compound	symmetry	system	method	calculated band gap [eV]
zirconium nitride (Zr2N)	P4_2/mnm	(001) face, 6.6 Å film	vdW-DF-cx	0.00